Simulation summary

[r²SCAN] vacancy on the Si site near the SiO₂-on-4H-SiC(11̄00) interface, 2.8 Å into the 4H-SiC from interface 1, at a site bonded to 4 C (remark: one site in one model; the defect moves or rebonds away from this site; the same calculation in HSE06 missed its lab check): effective correlation energy U (negative for negative-U behavior), charge state +1 = 0.88 eV, effective correlation energy U (negative for negative-U behavior), charge state 0 = -0.59 eV, effective correlation energy U (negative for negative-U behavior), charge state -1 = 0.81 eV